First-principles data

DFT (LDA) run on L12 CrPd3 in Pm-3m (remark: not the ground state) finished: magnetic moment = 0.61 Bohr magnetons per atom